First-principles data

* amorphous SiOC (9 at.% C, no H, modeled as Si42C10O64), reaction Si-O + CH3OH → Si-OCH3 + H-O of one molecule with one Si-O bond, at one 1.68 Å bond picked for a low product, with the attacked Si bonded to 3 O and 1 C, and the leaving O to 2 Si at an angle of 125° to the bond, with the molecule beside it, before it reacts: r²SCAN+rVV10 (remark: the glass is a bond-switching model) Bader charge on Si at the site of attack 3.13 e, Bader charge on the leaving O atom -1.62 e, Bader charge of the oxygen from the molecule -1.26 e, Bader charge of the transferred hydrogen 0.66 e
* SiO2 (amorphous, densified), reaction Si-O + NH3 → Si-NH2 + H-O of one molecule with one Si-O bond, product structure from scission of a representative 1.62 Å bond in a 125° Si–O–Si bridge, target Si originally bound to 4 O, departing O to 2 Si: r²SCAN+rVV10 (remark: the glass is a bond-switching model; other bonds change too) Bader charge on Si at the site of attack 3.23 e, Bader charge on the leaving O atom -1.41 e, Bader charge of the nitrogen from the molecule -1.69 e, Bader charge of the transferred hydrogen 0.62 e